Simulation summary

crystal; symmetry; case; method; remark; result; expt.
TaWVRu; No. 216; -; DFT-r2SCAN; -; "average DOS within approximately ±0.2 eV of the Fermi level 0.491 states/eV per atom; ⟨vF⟩ 3.202 10⁵ m/s; Hill shear modulus 109.9 GPa; VRH-averaged elastic modulus E 290.2 GPa; c11 481.4 GPa; c12 163.1 GPa"; -
face-centered cubic platinum; -; -; DFT-PBE; -; "average DOS within approximately ±0.2 eV of the Fermi level 1.866 states/eV per atom; ⟨vF⟩ 4.148 10⁵ m/s; Hill shear modulus 60.11 GPa; VRH-averaged elastic modulus E 167.1 GPa; c11 316.3 GPa; c12 221.8 GPa"; shear modulus = 64.1 GPa, Young's modulus = 168 GPa (fcc), C11 = 347 GPa (cubic, single crystal, 298 K), C12 = 250.7 GPa (single crystal, 300 K)
hcp cadmium; -; under 2 GPa pressure; PBEsol+D3(BJ); -; "average DOS within approximately ±0.2 eV of the Fermi level 0.212 states/eV per atom; ⟨vF⟩ 14.06 10⁵ m/s"; -
CaAl2Ga2; No. 164; -; DFT-PBE; -; average DOS within approximately ±0.2 eV of the Fermi level 0.462 states/eV per atom; -
cubic perovskite YRh3B; -; -; DFT-PBEsol; -; "average DOS within approximately ±0.2 eV of the Fermi level 0.684 states/eV per atom; Hill shear modulus 97.04 GPa; VRH-averaged elastic modulus E 251.1 GPa; c11 384.3 GPa; c12 112.2 GPa; c44 77.19 GPa"; -
antiperovskite Ni3CdN; -; +3% biaxial strain parallel to (001); DFT-r2SCAN; -; "average DOS within approximately ±0.2 eV of the Fermi level 0.611 states/eV per atom; direction-averaged Drude plasma frequency 3.447 eV; unscreened plasma energy in the basal plane 3.332 eV; intraband plasma energy for polarisation parallel to the c axis 3.667 eV; directionally averaged resistivity–mean free path product 14.26 10⁻¹⁶ Ω m²; basal-plane resistivity scaling figure of merit (ρ0λ) 15.65 10⁻¹⁶ Ω m²"; -
YPt2Sn; No. 225; -; DFT-PBEsol; -; "average DOS within approximately ±0.2 eV of the Fermi level 0.499 states/eV per atom; ⟨vF⟩ 7.401 10⁵ m/s"; -
AuCd-type MoPt; -; +1.5% biaxial strain parallel to (010); DFT-PBEsol; -; "average DOS within approximately ±0.2 eV of the Fermi level 0.704 states/eV per atom; ⟨vF⟩ 3.947 10⁵ m/s; direction-averaged Drude plasma frequency 5.124 eV; directionally averaged resistivity–mean free path product 9.302 10⁻¹⁶ Ω m²; strain energy per atom 13.13 meV per atom; mean in-plane stress (negative in compression) 9.207 GPa"; -
tetragonal calcium disilicide; -; -; DFT-r2SCAN; -; "average DOS within approximately ±0.2 eV of the Fermi level 0.247 states/eV per atom; direction-averaged Drude plasma frequency 4.072 eV; unscreened plasma energy in the basal plane 4.472 eV; intraband plasma energy for polarisation parallel to the c axis 3.120 eV; directionally averaged resistivity–mean free path product 22.43 10⁻¹⁶ Ω m²; basal-plane resistivity scaling figure of merit (ρ0λ) 19.31 10⁻¹⁶ Ω m²"; -
L12 Pd3Ti; -; -; WC; doubtful; average DOS within approximately ±0.2 eV of the Fermi level 0.325 states/eV per atom; -
Lu; P63/mmc; -; DFT-PBE; -; "average DOS within approximately ±0.2 eV of the Fermi level 1.711 states/eV per atom; ⟨vF⟩ 2.953 10⁵ m/s"; -
Sb2GaP2As; I-4m2; on the lattice of In2GaP2As; PBE+D3(BJ); -; average DOS within approximately ±0.2 eV of the Fermi level 0.452 states/eV per atom; -
B2 TiRu; No. 221; -0.5% biaxial strain parallel to (001); PBE+rVV10L; -; "average DOS within approximately ±0.2 eV of the Fermi level 0.271 states/eV per atom; ⟨vF⟩ 6.474 10⁵ m/s; direction-averaged Drude plasma frequency 4.837 eV; unscreened plasma energy in the basal plane 4.871 eV; intraband plasma energy for polarisation parallel to the c axis 4.771 eV; directionally averaged resistivity–mean free path product 15.03 10⁻¹⁶ Ω m²"; -
Ti3HfCN3; P4mm; -; DFT-PBE; -; average DOS within approximately ±0.2 eV of the Fermi level 0.349 states/eV per atom; -
diplatinum silicide; No. 139; under uniaxial strain of +2.25% in the [100] direction; DFT-r2SCAN; -; "average DOS within approximately ±0.2 eV of the Fermi level 0.249 states/eV per atom; ⟨vF⟩ 10.54 10⁵ m/s; direction-averaged Drude plasma frequency 7.319 eV; directionally averaged resistivity–mean free path product 10.87 10⁻¹⁶ Ω m²; strain energy per atom 4.326 meV per atom; uniaxial normal stress (compression negative) 3.780 GPa"; -
silicon carbide; No. 187; -; DFT-r2SCAN; -; "average DOS within approximately ±0.2 eV of the Fermi level 0.262 states/eV per atom; ⟨vF⟩ 11.41 10⁵ m/s"; -
cubic titanium carbide; -; under uniaxial strain of -1% in the [111] direction; DFT-PBEsol; -; "average DOS within approximately ±0.2 eV of the Fermi level 0.149 states/eV per atom; direction-averaged Drude plasma frequency 3.621 eV; unscreened plasma energy in the basal plane 3.547 eV; intraband plasma energy for polarisation parallel to the c axis 3.763 eV; directionally averaged resistivity–mean free path product 23.47 10⁻¹⁶ Ω m²; basal-plane resistivity scaling figure of merit (ρ0λ) 24.90 10⁻¹⁶ Ω m²"; -
CaZn2Sb2; No. 164; under 1 GPa pressure; DFT (LDA); -; average DOS within approximately ±0.2 eV of the Fermi level 0.047 states/eV per atom; -
TiWAlC; P63mc; -; DFT-PBE; -; average DOS within approximately ±0.2 eV of the Fermi level 0.420 states/eV per atom; -
niobium phosphide; No. 187; -; DFT-PBEsol; -; "average DOS within approximately ±0.2 eV of the Fermi level 0.250 states/eV per atom; ⟨vF⟩ 3.210 10⁵ m/s; Hill shear modulus 120.5 GPa; VRH-averaged elastic modulus E 301.1 GPa; c11 280.3 GPa; c12 121.0 GPa"; -
δ′-LiAl3; No. 221; -; DFT-PBEsol; -; "average DOS within approximately ±0.2 eV of the Fermi level 0.324 states/eV per atom; ⟨vF⟩ 11.50 10⁵ m/s; direction-averaged Drude plasma frequency 8.681 eV; directionally averaged resistivity–mean free path product 8.051 10⁻¹⁶ Ω m²"; -
FeB-type titanium monoboride; -; -; DFT-PBEsol; -; average DOS within approximately ±0.2 eV of the Fermi level 0.497 states/eV per atom; -
SrIr2; Fd-3m; -; vdW-DF2; -; average DOS within approximately ±0.2 eV of the Fermi level 1.160 states/eV per atom; -
ordered Ta0.5Nb0.5N; No. 123; lattice fixed to that of TaNbC2; DFT (LDA); -; average DOS within approximately ±0.2 eV of the Fermi level 0.495 states/eV per atom; -